Simulation summary

formula  space group  system  method  calculated bandgap [eV]
In2AlGaP2As2  Pm, #6  (1+1) SL  RPBE  0.4